{"compound": "Ti₃CTe", "space_group": "Cmcm", "method": "DFT (r2SCAN)", "main component Vzz of the EFG tensor at C [×10²¹ V/m²]": -0.38, "(Vxx − Vyy)/Vzz at the C site": 0.07, "main component Vzz of the EFG tensor at Te [×10²¹ V/m²]": -10.6, "(Vxx − Vyy)/Vzz at the Te site": 0.37}
{"compound": "BaCaAg4", "space_group": "P6/mmm", "method": "DFT (r2SCAN)", "real permittivity ε′ at 633 nm": -9.8, "ε″(633 nm)": 12}
{"compound": "CaSrLi₄Si₂O₈", "space_group": "Pbcm", "method": "r²SCAN shifted to the HSE06 gap", "direct absorption edge (α = 1 μm⁻¹) [eV]": 7.31, "computed onset energy in excess of the band gap Eg [eV]": 0.58, "direct absorption edge (α = 10 μm⁻¹) [eV]": 7.98, "direct contribution to the absorption coefficient at 589 nm [per μm]": 0.00, "maximum theoretical PV efficiency for a 0.5-micrometer-thick absorber (direct absorption only) [%]": 0.0}
{"compound": "PtMg₃H₆", "space_group": "Cmc2₁", "method": "r²SCAN shifted to the HSE06 gap", "computed onset energy in excess of the band gap Eg [eV]": 0.41, "direct absorption edge (α = 10 μm⁻¹) [eV]": 2.32, "direct contribution to the absorption coefficient at 589 nm [per μm]": 0.00, "maximum theoretical PV efficiency for a 0.5-micrometer-thick absorber (direct absorption only) [%]": 13.8}